The (110) surface of Hf2FePtSb2 (I-42d) (10.9 Å film) was studied in GGA-PBEsol, where its surface energy equals 1.84 J/m².
The (100) surface of ScCoC2 (P4/nmm) (5.0 Å film) was studied in GGA-PBEsol, where its surface energy equals 2.54 J/m².
Within DFT-LDA, the (100) surface of SrMg2Rh2 (P4/mbm) (3.9 Å film) (remark: doubtful: it includes the strain energy of another functional's geometry) is found to have a surface energy of 1.24 J/m².
The (001) surface of ZrGe3 (Cmcm) (9.6 Å film) was studied in GGA-PBEsol, where its surface energy equals 1.21 J/m².
The (10-10) surface of PtCu4Ga (P-3m1) (14.4 Å film) was studied in r²SCAN, where its surface energy equals 1.05 J/m².
The (100) surface of PoGa2Se4 (I4/m) (3.8 Å film) was studied in DFT-LDA (remark: doubtful: it includes the strain energy of another functional's geometry), where its surface energy equals 0.48 J/m².
The (010) surface of RbK4F5 (C2/m) (7.6 Å film) was studied in r2SCAN+D4, where its surface energy equals 0.47 J/m².
Within PET-MAD-S 1.6 (machine-learned potential), the (110) surface of NbW4Mo5 (P4/mmm) (8.9 Å film) is found to have a surface energy of 3.12 J/m².
Within PET-OMAD-S (machine-learned potential), the (11-20) surface of ordered In0.4Al0.6P (R3m) (4.0 Å film) is found to have a surface energy of 0.71 J/m².
The (101) surface of Ti4IrRh (P4/mmm) (5.8 Å film) was studied in HSE (remark: doubtful: it includes the strain energy of another functional's geometry), where its surface energy equals 2.59 J/m².
The (11-20) surface of ordered Mg0.5Hg0.5I (R-3m) (6.1 Å film) was studied in AM05 (remark: doubtful: it includes the strain energy of another functional's geometry), where its surface energy equals 0.15 J/m².
The (110) surface of MgIr4 (I4/m) (12.9 Å film) was studied in HSE (remark: doubtful: it includes the strain energy of another functional's geometry), where its surface energy equals 3.31 J/m².
Within GGA-PBEsol, the (100) surface of SrAuIn (Pnma) (15.3 Å film) is found to have a surface energy of 0.89 J/m².
Within r²SCAN, the (100) surface of ZrTiPd (P4/nmm) (7.9 Å film) is found to have a surface energy of 2.06 J/m².
Within PET-OMat-S (machine-learned potential), the (110) surface of MgPd8 (I4/mmm) (11.7 Å film) is found to have a surface energy of 1.42 J/m².
The (110) surface of Pd2Au2Cu (C2/m) (7.1 Å film) was studied in HSE (remark: doubtful: it includes the strain energy of another functional's geometry), where its surface energy equals 1.37 J/m².
Within LAK, the (001) surface of RuSeTe (P213) (9.2 Å film) (remark: doubtful: it includes the strain energy of another functional's geometry) is found to have a surface energy of 0.74 J/m².
Within SOGGA, the (100) surface of zircon-type ytterbium vanadate (10.5 Å film) (remark: doubtful: it includes the strain energy of another functional's geometry) is found to have a surface energy of 0.61 J/m².
Within GGA-PBEsol, the (100) surface of Ti2Si (I4/mcm) (6.1 Å film) is found to have a surface energy of 2.88 J/m².
The (001) surface of SnGeO4 (Pmmm) (9.8 Å film) was studied in GGA-PBEsol, where its surface energy equals 1.07 J/m².
Within r²SCAN, the (010) surface of Y6Au5Sn (Cmmm) (15.2 Å film) is found to have a surface energy of 1.02 J/m².
Within HISS, the (101) surface of CaRhAsF (P4/nmm) (10.8 Å film) (remark: doubtful: it includes the strain energy of another functional's geometry) is found to have a surface energy of 0.65 J/m².
The (110) surface of TiSnS4 (Imma) (10.0 Å film) was studied in DFT-LDA, where its surface energy equals 0.45 J/m².
The (110) surface of RhCoZnSn (F-43m) (6.4 Å film) was studied in GGA-PBEsol, where its surface energy equals 1.46 J/m².